Simulation summary

aqueous C4H5O5⁻, singlet, protonated at alcohol O and carboxyl O; ligand, in any protonation state: L-malate by B3LYP-D4/C-PCM with 12 explicit outer waters → mean count of donated hydrogen bonds to outer-sphere water 1.3, average number of solute–outer water hydrogen bonds with the solute as acceptor 6.7